Simulation summary

* NH2/NH-terminated amorphous Si3N4 (4.3 NH2/nm², 4.3 NH/nm²), reaction N-H* + Hf(NMe2)4 → N-Hf(NMe2)3* + HNMe2 (Hf(NMe2)4 = tetrakis(dimethylamido)hafnium) at a full inhibitor layer of 1,2-ethanedithiol (bound by ethanedithiol + NH2* → C2H5S2* + NH3; 3.4 per nm²), less one molecule per cell,, 1.16 nm² cell, gas at 10 Pa: transition-state theory on HSE06-D3(BJ)//r²SCAN+rVV10 (remark: not checked against measurements; its edge-sharing tetrahedra may be unusually reactive; one patch of a glass that a learned potential made; the reference layer relaxed to a lower form; the slab has a lower form; with estimated vibrations) common logarithm of the net per-site reaction rate in s⁻¹ at 150 °C, competition from other reactions ignored -20.0, common logarithm of the net per-site reaction rate in s⁻¹ at 250 °C, competition from other reactions ignored -17.4, common logarithm of the net per-site reaction rate in s⁻¹ at 350 °C, competition from other reactions ignored -15.7
* clean Cu(110), reaction [C4H9S]* + HfCl4 → Cl* + [C4H9S]HfCl3 at a full inhibitor layer of butanethiol (bound by BuSH → C4H9S* + ½ H2; 5.6 per nm²), less one molecule per cell,, 1.08 nm² cell, gas at 10 Pa: transition-state theory on r²SCAN+rVV10 (remark: not checked against measurements; from a constrained structure, not a true saddle; the products lie above the transition state; the separated products may be too high; the top may be a constrained point on the way into the layer; with estimated vibrations) common logarithm of the net per-site reaction rate in s⁻¹ at 150 °C, competition from other reactions ignored -2.9, common logarithm of the net per-site reaction rate in s⁻¹ at 250 °C, competition from other reactions ignored -2.0, common logarithm of the net per-site reaction rate in s⁻¹ at 350 °C, competition from other reactions ignored -1.6
* amorphous HfO2 surface bearing 6.7 OH groups per nm², reaction O-H* + Si3H8 → O-SiH2(SiH3)* + SiH4, 1.19 nm² cell, gas at 10 Pa: transition-state theory on HSE06-D3(BJ)//r²SCAN+rVV10 (remark: r2SCAN+rVV10 missed its lab check on sticking probabilities; one patch of a glass that a learned potential made; with estimated vibrations) common logarithm of the net per-site reaction rate in s⁻¹ at 150 °C, competition from other reactions ignored -2.9, common logarithm of the net per-site reaction rate in s⁻¹ at 250 °C, competition from other reactions ignored -2.8, common logarithm of the net per-site reaction rate in s⁻¹ at 350 °C, competition from other reactions ignored -2.7, common logarithm of the net per-site reaction rate in s⁻¹ at 450 °C, competition from other reactions ignored -2.6
* clean TiN (100) facet, reaction Ir(acac)3 → IrC5H7O2* + C5H7O2* + C5H7O2* (in which further bonds part too; Ir(acac)3 = tris(acetylacetonato)iridium), 1.78 nm² cell, gas at 10 Pa: transition-state theory on rev-vdW-DF2//r²SCAN+rVV10 (remark: this method missed its lab check on sticking probabilities; a structure isn't fully relaxed; other bonds change too; the adsorbed molecule has a nearly broken bond) common logarithm of the net per-site reaction rate in s⁻¹ at 150 °C, competition from other reactions ignored 4.1, common logarithm of the net per-site reaction rate in s⁻¹ at 250 °C, competition from other reactions ignored 4.0, common logarithm of the net per-site reaction rate in s⁻¹ at 350 °C, competition from other reactions ignored 4.0, common logarithm of the net per-site reaction rate in s⁻¹ at 450 °C, competition from other reactions ignored 3.9
* hydroxylated monoclinic ZrO2(-111) facet bearing 4.5 bridging OH groups per square nanometer, reaction MoO2(acac)2 → MoO2(acac)* + acac* (MoO2(acac)2 = bis(acetylacetonato)dioxomolybdenum), 1.33 nm² cell, gas at 10 Pa: transition-state theory on rev-vdW-DF2//r²SCAN+rVV10 (remark: this method missed its lab check on sticking probabilities; a lower path may exist; includes a rearrangement of the surface; other bonds change too; the saddle may be that of another motion; with estimated vibrations) common logarithm of the net per-site reaction rate in s⁻¹ at 150 °C, competition from other reactions ignored 4.0, common logarithm of the net per-site reaction rate in s⁻¹ at 250 °C, competition from other reactions ignored 4.0, common logarithm of the net per-site reaction rate in s⁻¹ at 350 °C, competition from other reactions ignored 2.9, common logarithm of the net per-site reaction rate in s⁻¹ at 450 °C, competition from other reactions ignored 0.1
* amorphous InGaZnO4 with 6.9 OH per nm², reaction O-H* + MoF6 → O-MoF5* + HF (with that O pulled off the surface in the product's settled form), 1.16 nm² cell, gas at 10 Pa: transition-state theory on rev-vdW-DF2//r²SCAN+rVV10 (remark: this method missed its lab check on sticking probabilities; a lower, reacted state exists; includes a rearrangement of the surface; one patch of a glass that a learned potential made; other bonds change too; the slab has a lower form; with estimated vibrations) common logarithm of the net per-site reaction rate in s⁻¹ at 150 °C, competition from other reactions ignored 1.9, common logarithm of the net per-site reaction rate in s⁻¹ at 250 °C, competition from other reactions ignored 3.9, common logarithm of the net per-site reaction rate in s⁻¹ at 350 °C, competition from other reactions ignored 4.1, common logarithm of the net per-site reaction rate in s⁻¹ at 450 °C, competition from other reactions ignored 4.1
* distorted cubic TaN(100), bare, reaction MoCl5 → MoCl4* + Cl* at a full inhibitor layer of bis(dimethylamino)dimethylsilane (bound by SiMe2(NMe2)2 → SiC4H12N* + C2H6N*; 1.3 per nm²), 1.54 nm² cell, gas at 10 Pa: transition-state theory on optB88-vdW//r²SCAN+rVV10 (remark: not checked against measurements; its electronic state is in doubt; the ideal slab's distortion is peculiar to this cell; the product can fall back, so it assumes a further step that takes 1 s; with estimated vibrations) common logarithm of the net per-site reaction rate in s⁻¹ at 250 °C, competition from other reactions ignored -4.5, common logarithm of the net per-site reaction rate in s⁻¹ at 400 °C, competition from other reactions ignored -3.5, common logarithm of the net per-site reaction rate in s⁻¹ at 550 °C, competition from other reactions ignored -2.9
* dried amorphous SiO2, with strained, exposed Si and 1.4 free OH per nm², reaction Hf(MeCp)2Me(OMe) → Hf(MeCp)2(OMe)* + Me* (opening one of the surface's Si-O bonds; Hf(MeCp)2Me(OMe) = methoxo(methyl)bis(methylcyclopentadienyl)hafnium), 1.45 nm² cell, gas at 10 Pa: transition-state theory on ωB97M-V//r²SCAN+rVV10 (remark: r2SCAN+rVV10 missed its lab check on sticking probabilities; a higher saddle may lie on the way; one patch of a glass that a learned potential made; the slab has a lower form) common logarithm of the net per-site reaction rate in s⁻¹ at 150 °C, competition from other reactions ignored 2.2, common logarithm of the net per-site reaction rate in s⁻¹ at 250 °C, competition from other reactions ignored 3.8, common logarithm of the net per-site reaction rate in s⁻¹ at 350 °C, competition from other reactions ignored 4.0, common logarithm of the net per-site reaction rate in s⁻¹ at 450 °C, competition from other reactions ignored 3.8